Mo self-diffusion in bulk Mo | r2SCAN+rVV10 (remark: the same calculation in r2SCAN missed its lab check) | Evf of Mo 3.21 eV | self-interstitial formation energy E_f^SIA of Mo 8.10 eV